Simulation summary

crystal  symmetry  theory  magnetic moment [μB/atom]
O21P6SiTh2  P-1  DFT-PBEsol  0.00
AgLaSb2  P4/nmm  DFT-r2SCAN  0.00
F6KRa3  R-3m  DFT-r2SCAN  0.00
Be2P2Zn  P-3m1  DFT-r2SCAN  0.00
As2Ge2S2Zn  P-3m1  r2SCAN+rVV10  0.00
ThCoH3  Pm-3m  DFT-r2SCAN  0.00
CaS4Sc2  C2/m  DFT-r2SCAN  0.00
BeLi2Si  P63/mmc  DFT-PBEsol  0.00
C2Mo3  Immm  r2SCAN+rVV10  0.00
ClK3N6  P4/mmm  DFT-r2SCAN  0.00
AuBaTl3  I4mm  DFT-PBEsol  0.00
Bi2PtS3Se2  P-3m1  r2SCAN+D4  0.00
PbBi2O4  Cmc21  r2SCAN+rVV10  0.00
ordered Hf0.5Zr0.5O2  P21212  DFT-r2SCAN  0.00
InSiTe4Tl  I-4  DFT-r2SCAN  0.00
F2IKO2  Pca21  r2SCAN+rVV10  0.00
AlCl6Cs2Tl  Fm-3m  r2SCAN+rVV10  0.00
AuTlAl4  P4/mmm  DFT-PBE  0.00
Ac2In4RhTl4  P4/mmm  DFT-r2SCAN  0.00
K2S2O3  Pnma  r2SCAN+rVV10  0.00
HNa  P63/mmc  rev-vdW-DF2  0.00
BeI6Rb2Sr  C2/c  DFT-r2SCAN  0.00
As4Hg3O12  P-31m  r2SCAN+rVV10  0.00
As2Be2Ca  P-3m1  r2SCAN+rVV10  0.00
BaCuP  P-6m2  DFT-r2SCAN  0.00
BiF4K  R-3m  DFT-PBEsol  0.00
Y(CO3)(OH)  Amm2  DFT-r2SCAN  0.00
Ag4Y  I4/m  DFT (LDA)  0.00
NaLi5As2  P4/nmm  DFT-r2SCAN  0.00
CaCsF2H  P4/mmm  r2SCAN+rVV10  0.00
Ti2Al  I4/mmm  DFT-r2SCAN  0.00
AcAgH3  Pm-3m  DFT-r2SCAN  0.14